Computed values

the RPA on a reaction (on r²SCAN's orbitals) gives ordered Hg0.25Cd0.75Te (P-43m, #215) (reaction: release_Cd) a random-phase approximation (RPA) energy cost of separating out solid Cd of 1.03 eV per Cd atom.